r2SCAN gives vacancy-trapped argon in Cu (Fm-3m) (Ar adjacent to 12 Cu) (remark: rough, from a coarse k-mesh) a V_rel of 15.2 Å³.